Computed values

Crystal	Symmetry	Case	Functional	Remark	Result
damiaoite (In2Pt)	-	uniaxial strain ε = +2.25% along [110]	HSE06	-	lowest Γ-point phonon frequency excluding acoustic modes (imaginary reported as negative) 128.3 1/cm
MgO	R3m	-	PBEsol	-	lowest Γ-point phonon frequency excluding acoustic modes (imaginary reported as negative) 143.4 1/cm
trigonal ZrHf3S8	P-3m1	-	BEEF-vdW	-	lowest Γ-point phonon frequency excluding acoustic modes (imaginary reported as negative) 52.53 1/cm
rhombohedral Al2Sc5N7	R-3m	(0001) in-plane biaxial strain of +1.5%	r2SCAN	-	lowest Γ-point phonon frequency excluding acoustic modes (imaginary reported as negative) 91.02 1/cm; direction-averaged lattice contribution to the thermal conductivity at 300 K 13.18 W m-1 K-1; 300 K lattice thermal conductivity (LTC) transverse to the c axis 12.68 W m-1 K-1; κ_L along the c axis at 300 K 14.19 W m-1 K-1; direction-averaged lattice contribution to the thermal conductivity at 300 K with every element isotopically pure 13.19 W m-1 K-1
NbIr3	Pm-3m	at 2 GPa	PBEsol	-	lowest Γ-point phonon frequency excluding acoustic modes (imaginary reported as negative) 143.3 1/cm
B3P2Sb	Imm2	at 2 GPa	PBEsol	-	lowest Γ-point phonon frequency excluding acoustic modes (imaginary reported as negative) 170.2 1/cm; direction-averaged lattice contribution to the thermal conductivity at 300 K 151.8 W m-1 K-1; direction-averaged lattice contribution to the thermal conductivity at 300 K with every element isotopically pure 168.9 W m-1 K-1
LiLa2CuO2S2	P-4m2	+1.6% biaxial strain in the (100) plane	r²SCAN+D4	-	lowest Γ-point phonon frequency excluding acoustic modes (imaginary reported as negative) 63.46 1/cm; average electronic part of the relative permittivity 5.744; isotropically averaged refractive index n(λ → ∞) 2.397
orthorhombic VBaN3	Cmcm	at p = 16 GPa	r2SCAN	-	lowest Γ-point phonon frequency excluding acoustic modes (imaginary reported as negative) -407.2 1/cm
NiAs-type FeTe	-	-	PBEsol	-	lowest Γ-point phonon frequency excluding acoustic modes (imaginary reported as negative) 142.1 1/cm
ZrSi2-type HfSi2	-	(010) in-plane biaxial strain of +0.5%	HSE06	-	lowest Γ-point phonon frequency excluding acoustic modes (imaginary reported as negative) 108.5 1/cm
cubic AlNi4Ge3	Im-3m	-	PBEsol	-	lowest Γ-point phonon frequency excluding acoustic modes (imaginary reported as negative) 13.08 1/cm
rhombohedral Sn7Si	R3m	-	PBEsol	-	lowest Γ-point phonon frequency excluding acoustic modes (imaginary reported as negative) 28.79 1/cm
cubic InSn3O	Pm-3m	(001) in-plane biaxial strain of +2%	HSE06	-	lowest Γ-point phonon frequency excluding acoustic modes (imaginary reported as negative) -228.8 1/cm
tetragonal Cd4SSeTe2	P-42m	+4.5% shear deformation between [001] and [100]	HSE06	-	lowest Γ-point phonon frequency excluding acoustic modes (imaginary reported as negative) 43.06 1/cm
tetragonal In4N2PAs	P-42m	-	r2SCAN	metallic, and in good metals electrons carry most of the heat; the lattice part leaves out scattering by electrons, so may be too high	lowest Γ-point phonon frequency excluding acoustic modes (imaginary reported as negative) 73.06 1/cm; direction-averaged lattice contribution to the thermal conductivity at 300 K 19.95 W m-1 K-1; 300 K lattice thermal conductivity (LTC) transverse to the c axis 21.23 W m-1 K-1; κ_L along the c axis at 300 K 17.40 W m-1 K-1; direction-averaged lattice contribution to the thermal conductivity at 300 K with every element isotopically pure 19.99 W m-1 K-1
trigonal Mo2Ti2Se5Te3	P3m1	(0001) in-plane biaxial strain of +2%	rVV10	-	lowest Γ-point phonon frequency excluding acoustic modes (imaginary reported as negative) 11.95 1/cm